DFT results

Compound	System	Functional	Remark	Result
amorphous oxide of In and Ga in the atomic ratio 1:5	Ga atom (neighbours O at 1.86, 1.86 and 1.87 Å; H at 1.55 Å; nearest metal Ga at 3.23 Å; 1.55 Å from the defect) at an O vacancy holding one H (charge +1; as H on metal; the missing O was bonded to 1 In and 2 Ga; nearest metals Ga at 1.7 Å, In at 2.2 Å, Ga at 2.8 Å, Ga at 3.0 Å and Ga at 3.3 Å)	r2SCAN ΔSCF	not checked against measurements; a learned potential made the glass; includes a lasting rearrangement of the glass; without the cell's charged background, about 0.2 eV higher per unit of positive charge	Ga 2p chemical shift in binding energy, referenced to the average of all Ga sites in the defect-free film -0.47 eV
Al2O3 on the As-terminated (001) face of In0.5Ga0.5As	Ga atom (bonded to 3 As at 2.45 to 2.57 Å and 1 S at 2.52 Å; bonded to the added S; 2.6 Å into the In0.5Ga0.5As from the interface) at an As dangling bond (backed by one As, one Ga and one In) with S in place of the As (charge 0; 1.3 Å into the In0.5Ga0.5As from the interface) in a stack	r2SCAN ΔSCF on HSE06 geometries	atoms' shifts narrowly missed their lab check; one small model of the interface; the alloy is an ordered stand-in	Ga 2p chemical shift relative to the same atom in the absence of the defect 0.11 eV